Calculated properties

Cs2K2ZnSb2 (R-3m) by SevenNet-0 (machine-learned potential) -> bulk modulus 7 GPa